First-principles data

* Si2GeO6 in C222: LDA m_e* 0.54 m₀
* NaSbO3 in Cmcm: r²SCAN m_e* 0.44 m₀
* MgS in P63mc, -1% uniaxial strain along [1-100]: PBE m_e* 0.26 m₀
* SnSiGe2O8 in P-1, (001)-plane biaxial strain: -0.5%: PBE m_e* 0.24 m₀
* SiP, 2D sheet, -2% equibiaxial in-plane strain: LAK (remark: doubtful) m_e* 0.57 m₀
* Cs2Ba2Cl3Br3 in Pmm2: r²SCAN m_e* 0.45 m₀
* YAlO3 in R-3: r²SCAN (remark: doubtful) m_e* 2.12 m₀
* PbMgS2 in R3m: PBE m_e* 0.78 m₀
* Cs3LuH3Br3 in R3m, at 1 GPa: PBEsol m_e* 1.53 m₀
* W2Se3Te in P3m1, -3% uniaxial strain along [11-20]: rev-vdW-DF2 m_e* 0.45 m₀
* Al8P3As5 in Pm: LDA m_e* 0.31 m₀
* SiSn in R3m: r²SCAN (remark: doubtful) m_e* 0.14 m₀
* LuGaAl2O6 in R3, biaxially strained by +2.4% in the (10-10) plane, cell otherwise fixed: PBE+D3 m_e* 0.34 m₀
* Ge4SSe2Te in Pm: PBE (remark: doubtful) m_e* 0.23 m₀
* Al4PAs3 in Pmm2, biaxially strained by +3% in the (001) plane, cell otherwise fixed: PBEsol+D3(BJ) (remark: doubtful) m_e* 0.33 m₀
* BaSnTi2O6 in Pmm2: LDA+U (remark: doubtful) m_e* 0.90 m₀
* Zn2SO in Cm, shear strain of +3% between the [001] and [100] directions: GLLB-SC m_e* 0.21 m₀
* ZnSiO3 in Ibam, -2% biaxial strain in the (100) plane: PBEsol m_e* 0.46 m₀
* BaPbHf2O6 in P4/mmm: PBEsol (remark: doubtful) m_e* 0.83 m₀
* Si2CN4 in Aea2, (001)-plane biaxial strain: +2%: PBEsol (remark: doubtful) m_e* 1.00 m₀
* Li4ScNbN4 in P2/m: PBE m_e* 0.59 m₀
* RbAuC2N2 in R-3: PBE m_e* 0.75 m₀
* Hg2BrI in I4mm, (110)-plane biaxial strain: +1%: r²SCAN m_e* 0.31 m₀
* In2GaAl3N6 in Cm, -3.6% biaxial strain in the (001) plane, other dimensions held: PBE+D4 m_e* 0.23 m₀
* MgSn3O4 in P4mm: rev-vdW-DF2 m_e* 0.49 m₀
* CsTlBr3 in Fm-3m: LDA (remark: doubtful: the gap is so narrow that the bands may be inverted) m_e* 0.22 m₀
* PbFCl-type CaFCl: PBE m_e* 0.71 m₀
* Sc3GaAl2N6 in Amm2, (100)-plane biaxial strain: +1.2%: PBEsol (remark: doubtful) m_e* 0.63 m₀
* Pb2SnTiO6 in Fm-3m: r²SCAN m_e* 0.30 m₀
* In2Si2O7 in C2/m, at 6 GPa: PBEsol m_e* 0.36 m₀
* Cr4S3Se3 in R3, +0.8% [0001] uniaxial strain: r²SCAN (remark: doubtful) m_e* 0.39 m₀
* CuTaS3 in Pnma: optB88-vdW m_e* 0.83 m₀